First-principles data

formula, space group, system, theory, remark, surface energy [J/m^2]
BaZn2AsSb, P4/nmm, "(100) surface plane, 4.8 Å thin film", r2SCAN+SOC, doubtful: it includes the strain energy of another functional's geometry, 0.48